First-principles data

Compound, System, Functional, Remark, Quadrupole coupling C_Q of ²H [MHz], Field-gradient asymmetry η
amorphous InGaZnO4 (cooled at 270 K/ps), "H atom (of a hydroxyl; nearest O at 0.973 and 1.98 Å; its O has Ga at 1.91 Å (which has 4 O), In at 2.24 Å (5 O), Zn at 2.33 Å (5 O)) at interstitial H (charge -1; as a hydroxyl; nearest metals Ga at 2.5 Å, Zn at 2.6 Å, Ga at 2.6 Å, In at 2.8 Å and Ga at 3.0 Å)", LAK on r²SCAN geometries, "such values missed their lab check, which had only other elements; a learned potential made the glass; metals trap two of the electrons, and in HSE06 such forms are almost never as stable as charge +1; includes a lasting rearrangement of the glass", 0.266, 0.04